DFT results

* Rh2Te (P-62m): r2SCAN meta-GGA Bader volume averaged over Rh sites 16.2 Å3, Bader volume averaged over Te sites 17.6 Å3